DFT results

We ran DFT-r2SCAN on FrUTaO6 [#4] (temperature: 300) and found that its κL along the highest-κ direction at 300 K (r2SCAN, BTE) is 1.48 W m-1 K-1, its isotopically pure average lattice thermal conductivity at 300 K (r2SCAN, BTE) is 1.44 W m-1 K-1, its four-phonon contribution to the total scattering rate of heat-carrying phonons at 300 K (BTE, r2SCAN) is 11 %, its mean free path above which phonons carry half of the heat at 300 K (Boltzmann transport, r²SCAN) is 4.5 nm, its κph,a (300 K, r2SCAN BTE) is 1.44 W m-1 K-1 and its b-axis κl at T = 300 K obtained by solving the BTE with the r²SCAN functional is 1.48 W m-1 K-1.